First-principles data

At the HSE06@PBE level, tetragonal ordered Si2.5Ge0.5C2 in I-4, #82 (+1% biaxial strain parallel to (001), zero out-of-plane strain) shows a theoretical min. direct gap of 1.905 eV.